Simulation summary

PBEsol on r2SCAN+rVV10 geometries gives a free-standing (-111) film of 6 cation layers cut from monoclinic (P21/c) ZrO2 (bare, doped with 2 Lu for Zr and 1 O vacancy per 44 Å² cell, dopants in the outermost cation layer) (remark: the same calculation in r2SCAN+rVV10 missed its lab check) a segregation energy from the film's middle (negative if favorable) of -0.718 eV per Lu. one-shot HSE06 on r2SCAN+rVV10 orbitals and geometries gives the 6-cation-layer rutile (P42/mnm) TiO$_{2}$(110) slab in vacuum (2×1 cell, bare, 2 Lu_Ti + 1 V_O per 38 Å² cell, dopants in the second cation layer) (remark: the same calculation in r2SCAN+rVV10 missed its lab check) a segregation energy from the film's middle (negative if favorable) of -0.584 eV per Lu. LDA on r2SCAN+rVV10 geometries gives a t-Hf$_{0.5}$Zr$_{0.5}$O$_{2}$ (101) slab in vacuum (P42/nmc, 6 cation layers) (indexing cell 3.6 × 3.6 × 5.2 Å, Hf–Zr alternating-plane order, bare faces, 2 Lu-for-Hf and 1 O vacancy per 45 Å² cell, dopants in the surface cation layer) (remark: the same calculation in r2SCAN+rVV10 missed its lab check; the doped film is only metastable; the doped film is only metastable with the dopants in the middle; includes a rearrangement of a face with the dopants in the middle) a segregation energy from the film's middle (negative if favorable) of -0.391 eV per Lu.